First-principles data

CO$_2$* → CO* + O* on Ru(0001) precovered with 9.8 × 10¹⁴ CO cm⁻², simulation cell of 1.02 nm² in the surface plane; RPBE//rev-vdW-DF2 (remark: the barrier may be too high, as the path starts above the reactants' lowest state; any barrier to entering the layer is left out); transition-state energy referenced to the vapour-phase reactant: 1.49 eV